{"compound": "amorphous InGaZnO4 cooled from the melt at 270 K/ps", "system": "O atom (neighbours Ga at 1.79 Å (which has 3 O), Zn at 2.06 Å (4 O), In at 2.15 Å (6 O); 2.83 Å from the defect) at an O vacancy (charge +1; the missing O was bonded to 1 In, 1 Ga and 2 Zn; nearest metals Ga at 1.7 Å, In at 2.4 Å, Zn at 2.4 Å, Zn at 2.9 Å and Zn at 3.4 Å)", "method": "r²SCAN", "remark": "a learned potential made the glass; the structure isn't a minimum in HSE06; this form is never the stable one in HSE06", "s-orbital spin population in the atom's PAW sphere [electrons]": 0.005, "p-projected spin density integrated over the atomic PAW sphere [electrons]": 0.072}